Within HSE06 hybrid DFT, Mn6O11F in Cm is found to have a highest Mn on-site moment magnitude within atom-centered spheres of 3.21 μB.
Within r2SCAN meta-GGA, Na15Sn4 in I-43d is found to have an ε1 at 633 nm of 0.83 and an imaginary part of the dielectric constant at a wavelength of 633 nm of 16.
RbRhF4 in C2/c was studied in r2SCAN meta-GGA, where its minimum rhodium–fluorine bond distance d_min equals 1.97 angstrom and its minimum rubidium–fluorine bond distance d_min equals 2.76 angstrom.
Ba5Sr2Nb3O15 in I4 was studied in r2SCAN meta-GGA, where its density of states at the Fermi energy equals 0.38 per eV per atom.
K2NpW3O12 in R-3m was studied in r2SCAN meta-GGA, where its VB1–VB2 splitting in the spin channel of the VBM equals 0.02 eV.
Within r2SCAN meta-GGA, Sc6SiP2Te3 in C2/m is found to have an atomic volume of 22.3 Å^3/atom.
Fr2KVF6 in R-3m was studied in r²SCAN+U, where its vanadium electric field gradient (Vzz) equals 8.46 ×10²¹ V/m², its (Vxx − Vyy)/Vzz at the V site equals 0.00, its unsigned quadrupole coupling constant (QCC) of V equals 10.6 MHz, its highest V NQR frequency equals 2.28 MHz, its fluorine electric field gradient (Vzz) equals 5.56 ×10²¹ V/m² and its (Vxx − Vyy)/Vzz at the F site equals 0.35.
Within r2SCAN meta-GGA, Li6Au5Cd in Immm is found to have a formation energy per atom of -0.49 eV per atom.
Ba3Ir4Zn4 in I-43m was studied in r2SCAN meta-GGA, where its atomic volume equals 22.4 Å^3/atom.
Within r2SCAN meta-GGA, Zr4Sn2CN in P-3m1 (remark: metallic, and in good metals electrons carry most of the heat) is found to have a κe (Wiedemann–Franz, 300 K) of 36 W/m·K, a bulk-to-shear modulus ratio of 1.69, a longitudinal speed of sound of 5.89 km/s, a speed of sound (transverse waves) of 3.39 km/s, a mean sound speed of 3.76 km/s, a Debye temperature of 430 K and a minimum lattice thermal conductivity of 1.0 W/m·K.
SrCr5S8 in Cm was studied in r2SCAN meta-GGA, where its formation energy per atom equals -1.20 eV per atom.
MgZrCoNi in F-43m was studied in r2SCAN meta-GGA, where its atomic volume equals 15.1 Å^3/atom.